Computed values

BN, nanosheet; PBE0@PBE; electron affinity 0.68 eV
InTe, nanosheet, uniaxially strained in-plane by +0.5%, normal to a shortest lattice vector; AM05; electron affinity 3.84 eV
In₂SSe, nanosheet, biaxial strain ε∥ = +1.2%; HSE06@PBE (remark: doubtful); electron affinity 4.37 eV
GeSe, sheet, +0.8% uniaxial strain along a shortest lattice vector; GGA-PBEsol; electron affinity 3.48 eV
Bi₂Se₂Te, nanosheet; PBE+D3(BJ); electron affinity 4.76 eV
Cl₄GeSn, nanosheet, in the unit cell of CdSnCl₄; GGA-PBEsol; electron affinity 4.64 eV
Br₆GeMg, nanosheet; LDA; electron affinity 5.60 eV
MoS₂Se₆W₃, nanosheet, biaxial strain ε∥ = -1%; GGA-PBE (remark: doubtful); electron affinity 3.75 eV
GaInS₂, nanosheet; PBE0@PBE (remark: doubtful); electron affinity 3.92 eV
PtS₄Sn, nanosheet, biaxial strain ε∥ = +2%; rSCAN; electron affinity 5.10 eV
AgClO₄Pb₄, nanosheet, biaxial strain ε∥ = +0.5%; GGA-PBE; electron affinity 2.78 eV
AlI₃, nanosheet, biaxial strain ε∥ = +3%; r²SCAN; electron affinity 3.70 eV
BrGe₂IP₂Sn₂, nanosheet, biaxial strain ε∥ = -0.75%; GGA-PBE (remark: doubtful); electron affinity 4.25 eV
MoS₂Te₂W, nanosheet, biaxial strain ε∥ = +3%; r²SCAN; electron affinity 4.32 eV
GeO, nanosheet; GGA-PBEsol; electron affinity 3.08 eV
BAs, sheet; HSE; electron affinity 4.02 eV
GaS, sheet; PW91; electron affinity 4.10 eV
MoSe₂, nanosheet; r²SCAN; electron affinity 4.07 eV
HgZnCl4, sheet, on the lattice of HgZnBr4; HSE06@PBE; electron affinity 4.62 eV
OPb, nanosheet; AM05; electron affinity 1.64 eV
S₃Sb₂, nanosheet; GGA-PBEsol; electron affinity 4.25 eV
WMoSeS2Te, sheet, +1.6% uniaxial strain along a shortest lattice vector; LDA (remark: doubtful); electron affinity 4.77 eV
GeO₂Sn, nanosheet; LDA (remark: doubtful: it relaxed to a cell whose proportions differ from the given one's by over 8%); electron affinity 3.51 eV
Mo2SeS3, sheet, +2.4% uniaxial strain along a shortest lattice vector; GGA-PBEsol (remark: doubtful); electron affinity 3.98 eV
MoSSe, nanosheet, biaxial strain ε∥ = -1.5%; r²SCAN; electron affinity 4.00 eV
MoTe₂, nanosheet; GGA-PBEsol; electron affinity 3.72 eV
Cl₂Mn, nanosheet, in the unit cell of CoCl₂; rVV10; electron affinity 4.92 eV
GaInSe₂, nanosheet; GGA-PBEsol (remark: doubtful); electron affinity 4.20 eV
CrO₆W, nanosheet, in the unit cell of WMoO₆; GGA-PBE (remark: doubtful); electron affinity 8.25 eV
In₈SSe₅Te₂, nanosheet, uniaxially strained in-plane by +3%, normal to a shortest lattice vector; HSE06@PBE; electron affinity 4.13 eV
HfSSe, nanosheet, biaxial strain ε∥ = +0.8%; HSE06@PBE; electron affinity 4.71 eV
SSeSn, nanosheet, biaxial strain ε∥ = +3%; PBE+D3(BJ); electron affinity 5.41 eV